Computed values

Task: estimate the LAK on r2SCAN geometries result for a Zn atom (bonded to 4 O; 2.81 Å from the defect) at interstitial H (charge +1; as a hydroxyl; nearest metals Ga at 2.4 Å, Ga at 2.5 Å, Zn at 2.8 Å, Zn at 2.9 Å and Zn at 3.3 Å) in a-GaZnO (Ga:Zn = 2:1) (remark: such values missed their lab check; a learned potential made the glass; includes a lasting rearrangement of the glass).
Answer: ⁶⁷Zn quadrupole coupling constant (C_Q) -39.3 MHz

Task: estimate the B2GP-PLYP-D3(BJ)//ωB97X-D3(BJ) result for the gas-phase dissociative electron attachment e⁻ + Mo(O)Et → MoEt⁻ + O (remark: not checked against measurements; spin-contaminated).
Answer: thermodynamic energy threshold E_thr at 0 K 5.84 eV

Q: What does LAK ΔSCF on r2SCAN geometries give for a metal with a share of the trapped electrons at an O vacancy holding one H (charge -1; with two electrons trapped on metals) in In-Ga-Zn oxide (amorphous, 2:1:2 metal atomic ratio) (remark: not checked against measurements; a learned potential made the glass; some sites may ionize in a larger cell; some sites aren't minima in HSE06; some sites include a lasting rearrangement of the glass; most sites are probably less stable than at charge +1)?
A: The In 3d ΔBE spread (1σ over the 10 selected sites that are In) is 0.23 eV.

Q: What does HSE06 band edges on the r2SCAN+rVV10 line-up give for a ZrO₂(100) thin-film capacitor (tetragonal P42/nmc polymorph) with Ti-terminated TiN(111) electrodes at zero bias (short circuit) (8 cation planes thick, clamped to the polar phase's lattice, pseudocubic indices, fourfold axis in the plane along the polar phase's long axis, rock-salt TiN strained to fit the film, abrupt single-domain model) (remark: this method missed its lab check; a band edge is near the Fermi level in r2SCAN+rVV10, so carriers may spill into the film)?
A: The mean of the top- and bottom-electrode barrier heights for electrons is 0.71 eV and the hole barrier height averaged over both interfaces is 5.05 eV.

Q: What does r2SCAN give for Ni at the Σ3 (112)[1-10] symmetric tilt grain boundary in fcc Cu (substituting for Cu 1.1 Å from the boundary plane, one solute atom per 0.63 nm²) (remark: this method missed its lab check)?
A: The E_seg relative to a substitutional site in bulk Cu (negative if bound) is 0.04 eV.

Q: What does DD-r2SCAN give for an interstitial germanium atom in 3C-silicon carbide (in the lowest-energy configuration along its migration path) (remark: a rival form or path lies close; not checked against measurements)?
A: The P_min (q = 0), lowest principal value of the elastic dipole tensor P_ij (P > 0 for expansion) is 18.3 eV, the second-largest principal component of the elastic dipole tensor for charge state 0 (positive if the defect expands the lattice) is 36.7 eV and the elastic dipole tensor, max. principal value (q = 0, > 0 for expansion) is 50.2 eV.

Q: What does LAK on r2SCAN geometries give for interstitial H (charge 0; with a neutral H atom or a hole on O) in a-InGaZnO₄ (remark: not checked against measurements; a learned potential made the glass; such forms are almost never the stable ones; some sites aren't minima in HSE06; most sites ionize in HSE06)?
A: The standard deviation σ of the entire electron paramagnetic resonance spectrum due to indium, gallium and hydrogen hyperfine splittings, mean of 17 sites is 18.4 mT, the lowest root-mean-square width of the overall ESR hyperfine envelope from In, Ga and H nuclei among 17 sites is 8.4 mT, the SD of the complete ESR hyperfine pattern from In, Ga and H (maximum of 17 sites) is 24.4 mT and the site-to-site scatter (1σ, 17 sites) in the standard deviation of the entire EPR pattern arising from In, Ga and H hyperfine interactions is 3.6 mT.

Task: estimate the rev-vdW-DF2 result for I adatom layer on HfN(100) terminated by both Hf and N atoms (A = 1.03 nm²) (remark: not checked against measurements; the program warned about an electronic state).
Answer: mean energy of formation per adsorbate from I2(g) at 7.8 per nm² -2.01 eV

Q: What does PBEsol ΔSCF on r2SCAN geometries give for the vacancy–hydrogen complex (V_N–Hᵢ) in boron nitride (F4̄3m) (charge 0, atom: N with 4 B at 1.55 to 1.59 Å, 2.5 Å from the defect) (remark: such values missed their lab check)?
A: The binding-energy shift of the N 1s photoemission peak from its position in the defect-free material is 0.07 eV.

Q: What does LAK give for Y₂Ni₂Ga (Immm) (r²SCAN geometry, a < b < c setting)?
A: The ρλ along the a axis at constant λ is 10.5 ×10⁻¹⁶ Ω m², the ρλ along the b axis at constant λ is 29.3 ×10⁻¹⁶ Ω m², the resistivity–mean free path product for transport along c, constant-λ approximation is 13.8 ×10⁻¹⁶ Ω m² and the ρλ product (constant mean free path, from the direction-averaged conductivity) is 14.8 ×10⁻¹⁶ Ω m².

Task: estimate the scalar-relativistic PBE0 result for an isolated pair of neutral Na and Mg atoms (lowest electronic state found, relative to the separate atoms) (remark: not checked against measurements).
Answer: interaction energy at a separation of 0.35 Å 905.8 eV, interaction energy at a separation of 0.4 Å 644.5 eV, interaction energy at a separation of 0.45 Å 474.7 eV, interaction energy at a separation of 0.5 Å 362.1 eV, interaction energy at a separation of 0.6 Å 233.6 eV and interaction energy at a separation of 0.7 Å 155.6 eV

Task: estimate the r2SCAN result for an O atom (bonded to 3 In and 1 Ga; 3.26 Å from the defect) at an O vacancy holding one H (charge +1; as H on metal; the missing O was bonded to 2 In, 1 Ga and 1 Zn; nearest metals In at 2.0 Å, In at 2.2 Å, Ga at 2.3 Å, Zn at 2.9 Å and Ga at 3.3 Å) in In-Ga-Zn oxide (amorphous, 3:1:2 metal atomic ratio) (remark: not checked against measurements; a learned potential made the glass; without the cell's charged background, about 0.2 eV higher per unit of positive charge; with the core hole its sign may differ).
Answer: initial-state O 1s core-level shift (CLS) from the mean O binding energy in the defect-free film 0.34 eV and defect-induced initial-state shift in the O 1s binding energy of the same atom -0.05 eV